Computed values

r2SCAN+rVV10 predicts that the reaction [C2H3O2]* + Ru(dmbd)(CO)3 → [C2H3O2]Ru(dmbd)(CO)2* + CO (Ru(dmbd)(CO)3 = tricarbonyl(2,3-dimethylbutadiene)ruthenium) at a full inhibitor layer of acetic acid (bound by AcOH + OH* → C2H3O2* + H2O; 3.4 per nm²) on a-SiO2 with a surface OH coverage of 4.1 per nm² (1.45 nm² supercell) (remark: not checked against measurements; one patch of a glass that a learned potential made; the slab has a lower form) has a reaction energy with the products still adsorbed, referenced to the separated reactants of 0.57 eV and an overall reaction energy, separated reactants to separated products of 0.75 eV.
RPBE//r2SCAN+rVV10 predicts that the reaction Mg(C5H5)2(g) → MgC5H5* + C5H5* (dissociative adsorption; MgC5H5 goes to the Ga atom and C5H5 to the N atom) at two top atoms that surface each other across a trough (bare Ga and bare N) on clean GaN(11-20) (1.14 nm² cell) (remark: not checked against measurements; one fragment hasn't reached its own site) has an energy of the product relative to the separated reactants of 1.33 eV.
ωB97M-V//r2SCAN+rVV10 predicts that the reaction [C2H3O2]* + HfCp(NMe2)3 → NMe2* + [C2H3O2]Hf(C5H5)(NMe2)2 (HfCp(NMe2)3 = (cyclopentadienyl)tris(dimethylamido)hafnium) at a full inhibitor layer of acetic acid (bound by AcOH + NH2* → C2H3O2* + NH3; 4.3 per nm²) on amorphous Si3N4 surface with 4.3 NH2 nm⁻² and 4.3 NH nm⁻² (1.16 nm² supercell) (remark: not checked against measurements; its edge-sharing tetrahedra may be unusually reactive; one patch of a glass that a learned potential made; the slab has a lower form) has a reaction energy with the products still adsorbed, referenced to the separated reactants of -1.13 eV and an overall reaction energy, separated reactants to separated products of -0.75 eV.
RPBE//rev-vdW-DF2 predicts that conversion of surface-bound cyclo[C(CH2CH3)CH(O)CHCHCHCH] to cyclo[C(CH2CH2)CH(O)CHCHCHCH] by O adatoms, with OH* as co-product, on Ru(10-15) (remark: not checked against measurements) has a ΔE_rxn (species adsorbed separately) of 0.09 eV.
RPBE//rev-vdW-DF2 gives the splitting of an adsorbed CCCC molecule into 2 C2 adspecies on Ir(211) (remark: not checked against measurements) a ΔE_rxn (species adsorbed separately) of -1.01 eV.
RPBE//rev-vdW-DF2 gives dissociation of adsorbed NH2 into adsorbed NH and an adsorbed H atom on Ni-terminated δ-Ni2Si(100) (axes b < a < c) (remark: not checked against measurements) a ΔE_rxn (species adsorbed separately) of 0.65 eV.
RPBE//rev-vdW-DF2 gives the surface reaction CH3C(CH2)CH2_ads → CH3C(CH)CH2_ads + H_ads on single-crystal W(110) (remark: not checked against measurements) a ΔE_rxn (species adsorbed separately) of -0.49 eV.
HSE06-D3(BJ)//r2SCAN+rVV10 gives the etch step (*Si)SiH3 + H(g) → *Si• + SiH4(g) (H• breaking the last Si-Si back bond; once the site has reacted with 2 H2) on H-Si(110) surface with each top Si atom singly terminated (1.25 nm² surface cell) (remark: not checked against measurements; may include the relief of strain in an etched pit) an overall reaction energy (isolated reactants to isolated products) of -1.71 eV, an adsorbed product complex energy with respect to the isolated reactants of -2.05 eV and a desorption energy of the gas-phase product of 0.34 eV.
rev-vdW-DF2 on r2SCAN+rVV10 geometries gives the reaction Ti-O + H2O → Ti-OH + H-O of one molecule with one Ti-O bond in amorphous TiSi2O6 (at one 2.18 Å bond picked for a low transition state and for a low product, with the attacked Ti bonded to 6 O, and the leaving O to 3 Ti at angles of 92° and 98° to the bond) (remark: the same calculation in r2SCAN+rVV10 missed its lab check on reaction energies; a learned potential made the glass; other bonds change too; the search is unsure in glasses with a metal) an E(product) − E(empty glass) − E(free molecule) of -1.34 eV.
r2SCAN+rVV10 predicts that the reaction N-H* + MoO2(acac)2 → N-MoO2(acac)* + Hacac (MoO2(acac)2 = bis(acetylacetonato)dioxomolybdenum) on AlN(0001), with NH2 on three in four of the top Al atoms and NH3 on the rest (1.00 nm² cell) (remark: not checked against measurements; the polar slab has an unscreened field) has a ΔE_rxn (separated reactants → separated products, surface annealed) of -0.03 eV.
rev-vdW-DF2 predicts that the surface reaction RuCl* + H* → Ru* + HCl* on the Al-terminated RuAl(100) surface (remark: this method puts whole depositions too far uphill) has a ΔE_rxn (species adsorbed separately) of 1.89 eV.
r2SCAN+rVV10//rev-vdW-DF2 gives the surface reaction C2H6_ads → C2H5_ads + H_ads on single-crystal Rh(111) (remark: not checked against measurements; the slab's lower magnetic state isn't used) a ΔE_rxn (species adsorbed separately) of -0.09 eV.
optB88-vdW//r2SCAN+rVV10 predicts that the reaction MoCp2H2 → MoH(C5H5)2* + H* (MoCp2H2 = bis(cyclopentadienyl)dihydridomolybdenum) at a full inhibitor layer of acetic acid (bound by AcOH → C2H3O* + O* + ½ H2; 3.9 per nm²) on pristine Mo(110) (1.54 nm² supercell) (remark: not checked against measurements; a spectator ligand has slipped on or left its metal) has a reaction energy with the products still adsorbed, referenced to the separated reactants of -0.52 eV.
rev-vdW-DF2//r2SCAN+rVV10 predicts that the reaction H* + H* → H2(g) (recombinative desorption) with one atom from each of two neighbouring top atoms that aren't dimerised (GeH-H and SnH-H) on Ge(001) surface with a 2×1 surface unit cell and H termination (2.56 nm² surface cell) (remark: not checked against measurements) has an energy change of reaction, final state = separated products of -0.34 eV, a reaction energy, final state = products on the surface before desorption of -0.37 eV and a product desorption energy of 0.04 eV.
optB88-vdW//rev-vdW-DF2 predicts that the dehydrogenation of Hacac* to acac* and H* over Pt(111) (Hacac: acetylacetone (enol), acac: acetylacetonate) (remark: not checked against measurements) has a ΔE_rxn (species adsorbed separately) of 0.33 eV.
optB88-vdW//rev-vdW-DF2 predicts that the reaction CHNH2* → CNH2* + H* on Al-terminated Al3Ti(110) (remark: not checked against measurements) has a ΔE_rxn (species adsorbed separately) of 0.15 eV.
rev-vdW-DF2 gives the reaction Ni(iPr-amd)* → Ni(CH3CH(CH2)NC(CH3)NCH(CH3)CH3)* + H* on Al/Ni-terminated NiAl(110) (iPr-amd: N,N'-diisopropylacetamidinate) (remark: this method puts whole depositions too far uphill) a ΔE_rxn (species adsorbed separately) of 0.47 eV.
r2SCAN+rVV10//rev-vdW-DF2 gives the surface reaction CCHCHCHC_ads → CCHCHCC_ads + H_ads on IrAl(110), Al/Ir termination (remark: not checked against measurements) a ΔE_rxn (species adsorbed separately) of 0.67 eV.
rev-vdW-DF2 predicts that the surface reaction CHNC(CH3)NCH_ads → CHNC(CH3)NC_ads + H_ads on CoAl(110), Al/Co termination (remark: not checked against measurements) has a ΔE_rxn (species adsorbed separately) of -0.46 eV.
r2SCAN+rVV10//rev-vdW-DF2 predicts that the surface reaction cyclo[CH2CH2CH2CH2CH2](ads) → cyclo[CH2CH2CH2CH2CH](ads) + H(ads) on Al3Sc(111) with mixed Al/Sc termination (remark: not checked against measurements) has a ΔE_rxn (species adsorbed separately) of 0.07 eV.
rev-vdW-DF2 predicts that the surface reaction MoF6(ads) + SiH3(ads) → MoF5(ads) + SiH3F(ads) on Si-terminated tetragonal MoSi2(112) (remark: this method puts whole depositions too far uphill) has a ΔE_rxn (species adsorbed separately) of -0.08 eV.
r2SCAN+rVV10//rev-vdW-DF2 gives the reaction Mo((CH3)3CNH)(NH2)* → Mo((CH3)3CNH2)(NH)* on Mo/N-terminated β-Mo2N(001) (remark: this method puts whole depositions too far uphill; the program warned about an electronic state) a ΔE_rxn (species adsorbed separately) of 1.07 eV.
PBE0-D3(BJ) on r2SCAN+rVV10 geometries gives the reaction Zr-O + H2O → Zr-OH + H-O of one molecule with one Zr-O bond in glassy ZrSiO4 (averaged over 3 representative bonds) (remark: the same calculation in r2SCAN+rVV10 missed its lab check on reaction energies; a learned potential made the glass; the search is unsure in glasses with a metal; at some sites the attacked bond doesn't fully break; at some sites it includes a lasting rearrangement of the glass) an E(product) − E(empty glass) − E(free molecule) of 0.66 eV.
rev-vdW-DF2//r2SCAN+rVV10 gives the reaction Mo(NMe2)4 → Mo(NMe2)3* + NMe2* (Mo(NMe2)4 = tetrakis(dimethylamido)molybdenum) on pristine Cu(111) (0.88 nm² supercell) (remark: not checked against measurements) an E(adsorbed products) − E(separated reactants), with the surface annealed of -1.32 eV.
RPBE//rev-vdW-DF2 predicts that the surface reaction CH3CH2I_ads → C2H5_ads + I_ads on single-crystal Ni(111) (remark: not checked against measurements) has a ΔE_rxn (species adsorbed separately) of -0.80 eV.
optB88-vdW//rev-vdW-DF2 predicts that the step in which adsorbed AlH(CH3)2Cl and adsorbed Rh(CO)2 react to give adsorbed Rh(CH3)(CO)2 and adsorbed AlH(CH3)Cl on Al/Rh-terminated RhAl(110) (remark: this method puts whole depositions too far uphill; a bond is so stretched that an adsorbate may be little more than its pieces) has a ΔE_rxn (species adsorbed separately) of 0.15 eV.
r2SCAN on r2SCAN+rVV10 geometries gives the reaction P=O + H2O → P(OH)-OH of one molecule with one P=O bond in phosphosilicate glass with one P to eight Si (modelled as Si32P4O74) (at one 1.45 Å bond picked for a low transition state, with the attacked P bonded to 4 O, and the double bond's O to 1 P) (remark: the same calculation in r2SCAN+rVV10 missed its lab check on reaction energies; the glass is a bond-switching model) an E(product) − E(empty glass) − E(free molecule) of 0.06 eV.
optB88-vdW//rev-vdW-DF2 gives the reaction Rh(CH2CHCH)(CO)2* → Rh(CO)2* + CH2CHCH* on Si-terminated MnP-type RhSi(011) (axes b < a < c) (remark: this method puts whole depositions too far uphill) a ΔE_rxn (species adsorbed separately) of -0.40 eV.
optB88-vdW//r2SCAN+rVV10 gives the reaction [C2H6N]* + Ru(chd)(CO)3 → [C2H6N]Ru(chd)(CO)2* + CO (Ru(chd)(CO)3 = tricarbonyl(1,3-cyclohexadiene)ruthenium) at a full inhibitor layer of bis(dimethylamino)dimethylsilane (bound by SiMe2(NMe2)2 → SiC4H12N* + C2H6N*; 1.1 per nm²), less one molecule per cell, on clean TiN(100) (1.78 nm² supercell) (remark: not checked against measurements) a reaction energy with the products still adsorbed, referenced to the separated reactants of 0.57 eV and an overall reaction energy, separated reactants to separated products of 0.75 eV.
r2SCAN+rVV10 predicts that the reaction SiH2(g) → SiH2* (addition to dangling bonds; the Si atom bridges the two sites) at the two atoms of one dimer (bare Ge and bare Ge) on otherwise H-covered Si(001)-2×1 (2.36 nm² cell) (remark: not checked against measurements; a structure isn't fully relaxed; other bonds change too; the product isn't quite the equation's) has an energy of the product relative to the separated reactants of -2.59 eV.
r2SCAN on r2SCAN+rVV10 geometries gives the reaction Si-N + NH3 → Si-NH2 + H-N of one molecule with one Si-N bond in a-SiOCN containing 11 at.% H (Si40O40N18C10H14 cell) (at one 1.75 Å bond picked for a low transition state and for a low product, with the attacked Si bonded to 2 O and 2 N, and the leaving N to 3 Si at angles of 125° and 126° to the bond) (remark: the same calculation in r2SCAN+rVV10 missed its lab check on reaction energies; the glass is a bond-switching model) an E(product) − E(empty glass) − E(free molecule) of -0.83 eV.
RPBE//rev-vdW-DF2 predicts that the Langmuir–Hinshelwood step HCl* + O* → OH* + Cl* on Si-terminated NbSi2(10-12) (remark: not checked against measurements; the surface itself rearranges) has a ΔE_rxn (species adsorbed separately) of -0.88 eV.